DFT results

formula; space group; theory; result; measured
LiCd₇; P6̄m2, No. 187; PBEsol; "density 8.192 g/cm³; mean distance to the nearest neighbour 2.988 Å; lattice constant a 3.070 Å; lattice constant c 19.71 Å"; -
chalcopyrite zinc germanium arsenide; I4̄2d, No. 122; PBEsol; "density 5.325 g/cm³; mean distance to the nearest neighbour 2.441 Å; lattice constant a 5.662 Å; lattice constant c 11.20 Å; mean distance from the Ge site to its 4 nearest neighbours 2.447 Å"; density 5.327 g/cm³ (chalcopyrite, X-ray), a = 5.672, c = 11.153 Å (chalcopyrite, 298 K)